Computed values

Formula; Space group; Method; Electrical resistivity of a square nanowire 8 nm wide at 300 K (r2SCAN) [micro-ohm cm]
NaZnGe; Imm2; r2SCAN; 119.4
Ti4Co7Si6; Im-3m; r2SCAN; 200.0
Th₅As₄Se; Immm; r2SCAN; 27.5
Ta₆W₅Ir; C2/m; r2SCAN; 24.2
B2 ScRu; -; r2SCAN; 11.5
Ir2ZrSi; Pnma; r2SCAN; 87.3
HfZr₄C₅; R-3m; r2SCAN; 58.3
TiSn₂; Fddd; r2SCAN; 71.0
CaTbPt₆; P4/mmm; r2SCAN; 26.6
HfTiC₂; R-3m; r2SCAN; 45.3
Sr₂Rh₂Zn; Immm; r2SCAN; 29.1
Hf₂Ti₂C₃; C2/m; r2SCAN; 24.1
Mo₃B₄; Immm; r2SCAN; 27.6
Zr₄SiC₂; Cmcm; r2SCAN; 47.3
V₃GaC; Cmcm; r2SCAN; 70.3
YZr2N3; P-3m1; r2SCAN; 30.0
Zr₈O₃N₂; R-3m; r2SCAN; 105.0
Ru₃GaGe₂; P-3m1; r2SCAN; 22.1
HfZr3N4; R-3m; r2SCAN; 25.0
Li₂AgIn; F-43m; r2SCAN; 19.7
Hf₂Nb₂C₃; R-3m; r2SCAN; 40.2
HfZrN2; R-3m; r2SCAN; 26.4
LiCu₂Se₂; P-4m2; r2SCAN; 39.0
La₄P₂Br₃; P-3m1; r2SCAN; 62.9
PdP₃; Im-3; r2SCAN; 121.7
Ti₂GaGe₃; Amm2; r2SCAN; 28.7
Ti₄ON; P2/m; r2SCAN; 32.5
MnP-type PdGe; Pnma; r2SCAN; 24.3
Zr₃TaC₃N; R3m; r2SCAN; 43.1
CaF2-type CoSi₂; -; r2SCAN; 19.1
Ti₄CN₃; R-3m; r2SCAN; 26.9
MgHf₃N₄; Pm-3m; r2SCAN; 24.6